* BaTeSe₂ (#10): r2SCAN+rVV10 Se 4p orbital occupancy per atom 4.8, selenium 4p band centre (filled states only, valence band top at zero) -2.68 eV
* V₂ReRu (#123): r2SCAN V 3d orbital occupancy per atom 3.8, centre of gravity of the occupied V 3d states with respect to the Fermi energy -2.80 eV, Re 5d orbital occupancy per atom 6.0, centre of gravity of the occupied Re 5d states with respect to the Fermi energy -3.38 eV, Ru 4d orbital occupancy per atom 7.3, centre of gravity of the occupied Ru 4d states with respect to the Fermi energy -3.46 eV
* Ag₂Cr₃TaS₈ (#17): r2SCAN Ag 4d orbital occupancy per atom 9.7, centre of gravity of the occupied Ag 4d states with respect to the Fermi energy -3.74 eV, Cr 3d orbital occupancy per atom 4.7, centre of gravity of the occupied Cr 3d states with respect to the Fermi energy -2.31 eV, Ta 5d orbital occupancy per atom 3.5, S 3p orbital occupancy per atom 4.7
* Cu₆SnSi (#25): r2SCAN Si 3p orbital occupancy per atom 3.5, centre of gravity of the occupied Si 3p states with respect to the Fermi energy -4.32 eV
* CaRh₂GaSn (#129): r2SCAN Sn 5s orbital occupancy per atom 1.4, centre of gravity of the occupied Sn 5s states with respect to the Fermi energy -7.99 eV, Sn 5p orbital occupancy per atom 2.7, centre of gravity of the occupied Sn 5p states with respect to the Fermi energy -3.52 eV
* CH₆GeI₃N₃ (#14): r2SCAN+rVV10 N 2p orbital occupancy per atom 4.0, nitrogen 2p band centre (filled states only, valence band top at zero) -6.43 eV, H 1s orbital occupancy per atom 0.4, hydrogen 1s band centre (filled states only, valence band top at zero) -8.57 eV, I 5p orbital occupancy per atom 5.3, iodine 5p band centre (filled states only, valence band top at zero) -1.78 eV
* Li₂Tl₃NpSe₆ (#12): r2SCAN+rVV10 Se 4p orbital occupancy per atom 4.5, centre of gravity of the occupied Se 4p states with respect to the Fermi energy -2.07 eV
* Ca₂Rh₅InAs₂ (#127): r2SCAN As 4s orbital occupancy per atom 1.6, centre of gravity of the occupied As 4s states with respect to the Fermi energy -12.77 eV, As 4p orbital occupancy per atom 3.5, centre of gravity of the occupied As 4p states with respect to the Fermi energy -5.17 eV